Simulation summary

When MoS<sub>10</sub>Ta<sub>4</sub> (space group Cmcm, #63) is calculated with r2SCAN+rVV10, the density is 6.59 g/cm³, the energy above competing phases is -3 meV/atom, the cohesive energy is 5.84 eV/atom and the states at Fermi level is 0.23 per eV per atom.
When In<sub>8</sub>Mo<sub>12</sub>O<sub>47</sub> (space group P1, #1) is calculated with r²SCAN, the density is 3.82 g/cm³ and the cohesive energy is 5.28 eV/atom.
We ran r2SCAN+D4 on CdC<sub>2</sub>N<sub>2</sub>H<sub>10</sub>Cl<sub>4</sub> (space group P2<sub>1</sub>/c, #14) and found that its density is 2.29 g/cm³ and its energy above competing phases is 58 meV/atom.
When CdHgTe<sub>2</sub> (space group I-42d, #122) is calculated with r2SCAN+rVV10, the density is 6.81 g/cm³, the energy above competing phases is 5 meV/atom and the cohesive energy is 2.10 eV/atom.
When Ge<sub>3</sub>Zr<sub>5</sub> (space group P6<sub>3</sub>/mcm, #193) is calculated with r²SCAN, the density is 7.05 g/cm³, the energy above competing phases is -13 meV/atom, the cohesive energy is 5.89 eV/atom and the states at Fermi level is 0.42 per eV per atom. In the lab, it shows a density of 7.29 g/cm³ (Mn5Si3 type, x-ray density).
When Co2PtTe6 (space group P-31m) is calculated with r2SCAN+rVV10, the density is 8.53 g/cm³, the energy above competing phases is 11 meV/atom, the cohesive energy is 3.72 eV/atom and the states at Fermi level is 0.41 per eV per atom.
We ran r2SCANh on MnGa7Al24N32 (space group Cm) and found that its density is 4.01 g/cm³ and its energy above competing phases is 23 meV/atom.
When Fe7Al(PO4)8 (space group P1) is calculated with r2SCAN+U, the density is 2.56 g/cm³ and the energy above competing phases is 28 meV/atom.
We ran r²SCAN on As<sub>2</sub>BaCa<sub>2</sub>O<sub>8</sub> (space group R-3, #148) and found that its density is 4.68 g/cm³, its energy above competing phases is 19 meV/atom and its cohesive energy is 5.15 eV/atom.
We ran r²SCAN on Si<sub>11</sub>Y<sub>8</sub> (space group P-6m2, #187) and found that its density is 3.97 g/cm³, its energy above competing phases is 156 meV/atom, its cohesive energy is 5.07 eV/atom and its states at Fermi level is 0.70 per eV per atom.
When CsGaS<sub>3</sub> (space group P2<sub>1</sub>/c, #14) is calculated with r²SCAN, the density is 3.32 g/cm³, the energy above competing phases is 7 meV/atom and the cohesive energy is 3.46 eV/atom.
We ran r²SCAN on Ga<sub>2</sub>MgPt<sub>2</sub> (space group P-3m1, #164) and found that its density is 10.92 g/cm³, its energy above competing phases is 6 meV/atom, its cohesive energy is 4.49 eV/atom and its states at Fermi level is 0.31 per eV per atom.